{"formula": "InGaZnO₄ in the amorphous state", "case": "Ga atom (bonded to 4 O; 3.97 Å from the defect) at an O vacancy (charge +2; the missing O was bonded to 1 In, 1 Ga and 2 Zn; nearest metals Zn at 2.2 Å, Zn at 2.4 Å, In at 2.4 Å, Ga at 3.0 Å and In at 3.6 Å)", "xc": "r2SCAN meta-GGA", "remark": "such values missed their lab check; a learned potential made the glass; includes a lasting rearrangement of the glass; the sign means little, as η is near 1", "quadrupole interaction constant C_Q of the ⁷¹Ga nucleus [MHz]": -25.3, "η_Q": 0.99}